First-principles data

r2SCAN+rVV10 predicts that tetragonal YCu₂Sb₂O₄S₂ (I4/mmm, tetragonal) has an electrons per atom (filled shells, Y 4d) of 1.1, a band centre from the Fermi level (filled shells, Y 4d) of -5.08 eV, an electrons per atom (filled shells, Cu 3d) of 9.6, a band centre from the Fermi level (filled shells, Cu 3d) of -2.49 eV, an electrons per atom (filled shells, Sb 5s) of 1.6 and a band centre from the Fermi level (filled shells, Sb 5s) of -7.60 eV. r2SCAN meta-GGA gives hexagonal Ba-Sr-In-Sn compound BaSrIn₂Sn₂ (P6₃/mmc, hexagonal) an electrons per atom (filled shells, Sn 5s) of 1.5, a band centre from the Fermi level (filled shells, Sn 5s) of -7.64 eV, an electrons per atom (filled shells, Sn 5p) of 3.3 and a band centre from the Fermi level (filled shells, Sn 5p) of -2.44 eV. r2SCAN meta-GGA gives monoclinic barium ruthenium iridium oxide (Ba₂₀Ru₁₁IrO₄₈) (Pm, monoclinic) an electrons per atom (filled shells, Ba 5p) of 5.9, a band centre from the valence band top (filled shells, Ba 5p) of -12.28 eV, an electrons per atom (filled shells, Ru 4d) of 5.7, a band centre from the valence band top (filled shells, Ru 4d) of -4.71 eV, an electrons per atom (filled shells, Ir 5d) of 6.7 and a band centre from the valence band top (filled shells, Ir 5d) of -3.98 eV. r2SCAN meta-GGA predicts that orthorhombic BaGaO(BO₃) (Pccn, orthorhombic) has an electrons per atom (filled shells, B 2p) of 1.0, a band centre from the valence band top (filled shells, B 2p) of -3.58 eV, an electrons per atom (filled shells, O 2p) of 5.1 and a band centre from the valence band top (filled shells, O 2p) of -1.98 eV. r2SCAN+U predicts that PbNiSi2O6 (C2/c) has an electrons per atom (filled shells, Si 3p) of 0.9, a band centre from the valence band top (filled shells, Si 3p) of -5.31 eV, an electrons per atom (filled shells, O 2p) of 5.1 and a band centre from the valence band top (filled shells, O 2p) of -3.43 eV. r2SCAN+U predicts that triclinic Tl₂Cu₃(SeO₃)₆ (P1̄, triclinic) has an electrons per atom (filled shells, Se 4p) of 2.1, a band centre from the valence band top (filled shells, Se 4p) of -4.74 eV, an electrons per atom (filled shells, O 2p) of 4.9 and a band centre from the valence band top (filled shells, O 2p) of -2.84 eV. r2SCAN meta-GGA gives tetragonal lanthanum cobalt iridium phosphide (La₂Co₃IrP₄) (P4̄m2, tetragonal) an electrons per atom (filled shells, Ir 5d) of 8.0, a band centre from the Fermi level (filled shells, Ir 5d) of -3.40 eV, an electrons per atom (filled shells, P 3p) of 3.6 and a band centre from the Fermi level (filled shells, P 3p) of -4.43 eV. r2SCAN meta-GGA gives triclinic Sc-Pd-Al compound Sc₄Pd₉Al₂₄ (P1̄, triclinic) an electrons per atom (filled shells, Sc 3d) of 2.0, a band centre from the Fermi level (filled shells, Sc 3d) of -1.80 eV, an electrons per atom (filled shells, Pd 4d) of 9.3, a band centre from the Fermi level (filled shells, Pd 4d) of -4.52 eV, an electrons per atom (filled shells, Al 3p) of 2.2 and a band centre from the Fermi level (filled shells, Al 3p) of -3.61 eV. r2SCAN meta-GGA predicts that TiTaCo2Ir2Zn2 (P-4m2) has an electrons per atom (filled shells, Ir 5d) of 8.1, a band centre from the Fermi level (filled shells, Ir 5d) of -3.29 eV, an electrons per atom (filled shells, Zn 3d) of 9.9 and a band centre from the Fermi level (filled shells, Zn 3d) of -7.18 eV. r2SCAN+rVV10 predicts that monoclinic rubidium tin sulfide (Rb₂SnS₃) (C2/m, monoclinic) has an electrons per atom (filled shells, Rb 4p) of 6.0, a band centre from the valence band top (filled shells, Rb 4p) of -9.73 eV, an electrons per atom (filled shells, Sn 5s) of 1.1, a band centre from the valence band top (filled shells, Sn 5s) of -7.72 eV, an electrons per atom (filled shells, Sn 5p) of 2.0 and an electrons per atom (filled shells, S 3p) of 4.9. r2SCAN meta-GGA predicts that orthorhombic Rh-Au-In compound Rh₃Au₂In₈ (Cmmm, orthorhombic) has an electrons per atom (filled shells, In 5p) of 2.0 and a band centre from the Fermi level (filled shells, In 5p) of -3.62 eV. r2SCAN+rVV10 predicts that triclinic Zr₂Te₄O₁₁Br₂ (P1̄, triclinic) has an electrons per atom (filled shells, Zr 4d) of 1.7, a band centre from the valence band top (filled shells, Zr 4d) of -3.88 eV, an electrons per atom (filled shells, Te 5s) of 1.4, a band centre from the valence band top (filled shells, Te 5s) of -8.41 eV, an electrons per atom (filled shells, Te 5p) of 1.9 and a band centre from the valence band top (filled shells, Te 5p) of -4.56 eV. r2SCAN meta-GGA gives tetragonal BaSrCu₂Se₂F₂ (P4mm, tetragonal) an electrons per atom (filled shells, Ba 5p) of 5.9, a band centre from the valence band top (filled shells, Ba 5p) of -13.12 eV, an electrons per atom (filled shells, Cu 3d) of 9.8, a band centre from the valence band top (filled shells, Cu 3d) of -1.96 eV, an electrons per atom (filled shells, Se 4p) of 5.1 and a band centre from the valence band top (filled shells, Se 4p) of -3.46 eV. r2SCAN meta-GGA predicts that orthorhombic SrZn₂AsN (Cmcm, orthorhombic) has an electrons per atom (filled shells, Zn 3d) of 10, a band centre from the valence band top (filled shells, Zn 3d) of -7.58 eV, an electrons per atom (filled shells, As 4s) of 1.8, a band centre from the valence band top (filled shells, As 4s) of -11.40 eV, an electrons per atom (filled shells, As 4p) of 4.7 and a band centre from the valence band top (filled shells, As 4p) of -3.30 eV. r2SCAN meta-GGA predicts that tetragonal Ruddlesden-Popper Sr₃Hf₂O₇ (I4/mmm, tetragonal) has an electrons per atom (filled shells, Hf 5d) of 1.8, a band centre from the valence band top (filled shells, Hf 5d) of -2.94 eV, an electrons per atom (filled shells, O 2p) of 5.1 and a band centre from the valence band top (filled shells, O 2p) of -1.74 eV. r2SCAN meta-GGA predicts that trigonal copper scandium aluminum oxide (Cu₂ScAlO₄) (P3̄m1, trigonal) has an electrons per atom (filled shells, Cu 3d) of 9.6, a band centre from the valence band top (filled shells, Cu 3d) of -1.45 eV, an electrons per atom (filled shells, Sc 3d) of 1.3, a band centre from the valence band top (filled shells, Sc 3d) of -4.66 eV, an electrons per atom (filled shells, Al 3p) of 0.7 and a band centre from the valence band top (filled shells, Al 3p) of -5.58 eV. r2SCAN meta-GGA predicts that monoclinic barium indium germanide (Ba₈In₂Ge) (C2/m, monoclinic) has an electrons per atom (filled shells, Ge 4s) of 1.8, a band centre from the Fermi level (filled shells, Ge 4s) of -7.50 eV, an electrons per atom (filled shells, Ge 4p) of 4.2 and a band centre from the Fermi level (filled shells, Ge 4p) of -1.32 eV. r2SCAN+rVV10 gives triclinic silver chloride (Ag₄Cl₅) (P1̄, triclinic) an electrons per atom (filled shells, Ag 4d) of 9.8, a band centre from the Fermi level (filled shells, Ag 4d) of -2.63 eV, an electrons per atom (filled shells, Cl 3p) of 5.5 and a band centre from the Fermi level (filled shells, Cl 3p) of -3.15 eV. r2SCAN+U gives orthorhombic bismuth vanadium oxide (Bi₂VO₅) (Ama2, orthorhombic) an electrons per atom (filled shells, Bi 6s) of 1.8, a band centre from the valence band top (filled shells, Bi 6s) of -9.50 eV, an electrons per atom (filled shells, Bi 6p) of 1.3, a band centre from the valence band top (filled shells, Bi 6p) of -5.04 eV, an electrons per atom (filled shells, V 3d) of 3.0 and a band centre from the valence band top (filled shells, V 3d) of -3.94 eV. r2SCAN+rVV10 predicts that monoclinic Tl₄OIF (P2₁/m, monoclinic) has an electrons per atom (filled shells, Tl 6s) of 1.7, a band centre from the valence band top (filled shells, Tl 6s) of -3.87 eV, an electrons per atom (filled shells, Tl 6p) of 0.8, a band centre from the valence band top (filled shells, Tl 6p) of -2.65 eV, an electrons per atom (filled shells, O 2p) of 4.9 and a band centre from the valence band top (filled shells, O 2p) of -1.92 eV. r2SCAN meta-GGA predicts that orthorhombic V₄CAs₂ (Pbam, orthorhombic) has an electrons per atom (filled shells, V 3d) of 4.0, a band centre from the Fermi level (filled shells, V 3d) of -2.35 eV, an electrons per atom (filled shells, C 2p) of 3.3, a band centre from the Fermi level (filled shells, C 2p) of -4.51 eV, an electrons per atom (filled shells, As 4s) of 1.6 and a band centre from the Fermi level (filled shells, As 4s) of -12.28 eV. r2SCAN meta-GGA predicts that monoclinic Ca-In compound CaIn₄ (C2/m, monoclinic) has an electrons per atom (filled shells, In 5s) of 1.2, a band centre from the Fermi level (filled shells, In 5s) of -5.84 eV, an electrons per atom (filled shells, In 5p) of 2.2 and a band centre from the Fermi level (filled shells, In 5p) of -3.05 eV. r2SCAN+rVV10 predicts that tetragonal barium manganese sulfide (BaMnS₂) (P4/nmm, tetragonal) has an electrons per atom (filled shells, Ba 5p) of 6.0, a band centre from the valence band top (filled shells, Ba 5p) of -13.58 eV, an electrons per atom (filled shells, Mn 3d) of 5.4, a band centre from the valence band top (filled shells, Mn 3d) of -3.08 eV, an electrons per atom (filled shells, S 3p) of 5.2 and a band centre from the valence band top (filled shells, S 3p) of -3.28 eV. r2SCAN+U+rVV10 gives TiCl3 (C2/m) an electrons per atom (filled shells, Ti 3d) of 2.4, a band centre from the valence band top (filled shells, Ti 3d) of -2.57 eV, an electrons per atom (filled shells, Cl 3p) of 5.4 and a band centre from the valence band top (filled shells, Cl 3p) of -3.25 eV.